formula  case  functional  remark  result
TaCl5 adsorption complex on OH-covered amorphous InGaZnO4, with 6.9 OH groups/nm²  0.86 intact molecules per nm²  rev-vdW-DF2//r2SCAN+rVV10  not checked against measurements; one small patch, and a learned potential made the glass; the surface is metastable, as it has a lower form; at best metastable, as a reacted form is lower in r2SCAN+rVV10; a bond of the surface opens  adsorbate binding energy Eb (more negative = stronger binding) -2.36 eV
BuOH adsorbed on β-Si3N4(0001) with 6.0 NH2 and 6.0 NH per nm²  0.67 intact molecules per nm²  HSE06-D3//r2SCAN+rVV10  not checked against measurements  adsorbate binding energy Eb (more negative = stronger binding) -0.69 eV
Si2H6 adsorbed on Si-terminated ZrSi2(021) (axes c < a < b)  -  r2SCAN+rVV10//rev-vdW-DF2  the same calculation in rev-vdW-DF2 missed its lab check; a pose with a barely broken bond is lower; some starts fell apart, so it may be short-lived  adsorption energy ΔE_ads (exothermic negative) -0.53 eV; energy of formation from SiH4(g) and H2(g) -0.41 eV
SiH3(NMe2) adsorbed on Si(100)-(2×1), with one NH2 and one H on each dimer, and every NH2 on the same side of the row  0.85 intact molecules per nm²  r2SCAN+rVV10  not checked against measurements  adsorbate binding energy Eb (more negative = stronger binding) -0.39 eV
SF4 on θ = 0.25 ML O (hcp hollows, 2×2) on Ru(0001)  0.99 intact molecules per nm²  r2SCAN+rVV10  not checked against measurements; at best metastable, as a reacted form is lower in r2SCAN+rVV10; a bond of the surface opens  adsorbate binding energy Eb (more negative = stronger binding) -0.93 eV
SiBr2 adsorbed on Mo(110)  -  r2SCAN+rVV10//rev-vdW-DF2  the same calculation in rev-vdW-DF2 missed its lab check; some starts fell apart, so it may be short-lived  adsorption energy ΔE_ads (exothermic negative) -3.74 eV; formation energy relative to HBr(g), SiH4(g) and H2(g) -3.68 eV
EtOH adsorbed on hydroxylated rutile SnO2(110), with 4.7 terminal OH and 4.7 bridging OH per nm²  0.78 intact molecules per nm²  HSE06-D3//r2SCAN+rVV10  not checked against measurements; depends on the slab's thickness  adsorbate binding energy Eb (more negative = stronger binding) -0.76 eV
[Al(NMe2)3]2 adsorbed on α-cristobalite SiO2(101) with 4.9 single silanols per nm²  coverage 0.61 per nm², intact  r2SCAN+rVV10  this method missed its lab check  adsorbate binding energy Eb (more negative = stronger binding) -1.40 eV